Formula  Theory  Remark  Theoretical insulator gap [eV]
Y<sub>0.7</sub>Ta<sub>0.3</sub>O<sub>1.54</sub>N<sub>0.17</sub>/GaN heterojunction  dielectric-dependent PBE0  a learned potential made the glass  5.269
amorphous SrO on Si  dielectric-dependent PBE0  a learned potential made the glass; this method failed its lab check  4.125
Si<sub>0.9</sub>Y<sub>0.1</sub>O<sub>1.95</sub>/4H-SiC heterojunction  dielectric-dependent PBE0  a learned potential made the glass  8.854
Ga<sub>0.9</sub>Hf<sub>0.1</sub>O<sub>1.13</sub>N<sub>0.28</sub>/In<sub>2</sub>AsP heterojunction  dielectric-dependent PBE0  a learned potential made the glass; this method failed its lab check  3.925
amorphous B1O0.33N0.78 on Si  dielectric-dependent PBE0  a learned potential made the glass; this method failed its lab check  6.172
Be<sub>0.9</sub>Zr<sub>0.1</sub>O<sub>1.1</sub>/GaN heterojunction  dielectric-dependent PBE0  a learned potential made the glass  7.608
Sc<sub>0.9</sub>Si<sub>0.1</sub>O<sub>1.55</sub>/Si<sub>3</sub>Ge heterojunction  dielectric-dependent PBE0  a learned potential made the glass; this method failed its lab check  6.165
Ba<sub>0.5</sub>P<sub>0.5</sub>O<sub>1.5</sub>N<sub>0.17</sub>/GaN heterojunction  dielectric-dependent PBE0  a learned potential made the glass  6.965
La<sub>0.9</sub>Y<sub>0.1</sub>O<sub>1.09</sub>N<sub>0.27</sub>/4H-SiC heterojunction  dielectric-dependent PBE0  a learned potential made the glass  3.339
Al<sub>0.5</sub>Ga<sub>0.5</sub>O<sub>1.29</sub>N<sub>0.14</sub>/Si heterojunction  dielectric-dependent PBE0  a learned potential made the glass; this method failed its lab check  5.318
Sr<sub>0.8</sub>Ga<sub>0.2</sub>O<sub>1.1</sub>/4H-SiC heterojunction  dielectric-dependent PBE0  a learned potential made the glass  4.798
amorphous AlYO3 on Si  dielectric-dependent PBE0  a learned potential made the glass; this method failed its lab check  6.418